Calculated properties

LiBiO2 (Iba2) by DFT (r2SCAN) -> net spin moment 0.00 Bohr magnetons per atom
TaCu3 (P4/mmm) by DFT (r2SCAN) -> net spin moment 0.00 Bohr magnetons per atom
Nb9Bi (P4/mmm) by DFT (r2SCAN) -> net spin moment 0.00 Bohr magnetons per atom
cadmium(II) sulfide (P4/nmm) by r2SCAN+rVV10 -> net spin moment 0.00 Bohr magnetons per atom